Simulation summary

## InPt (P6/mmm), (0001) slab, slab: large
the study of adsorption in HSE06 (starting from r2SCAN's structures) results
adsorption energy E_ads of H at the HSE06 level: -0.63 eV

## EuO7Si2Zr (C2), (010) slab
r2SCAN meta-GGA results
remark: may be polar
specific surface energy: 1.26 J/m2